Calculations on the (105) face of AuRbSn3 [I4mm] with r2SCAN meta-GGA yield a surface formation energy of 0.4 J/m2.
With r2SCAN+rVV10, we obtain for alpha-quartz-type aluminum phosphate a density of 2.69 g cm⁻³, an energy relative to the most stable decomposition products of -66 meV per atom and an atomisation energy per atom of 6.00 eV atom⁻¹. Experimentally, it has a density of 2.618 g/cm³ (berlinite (α-quartz type), 298 K, X-ray diffraction).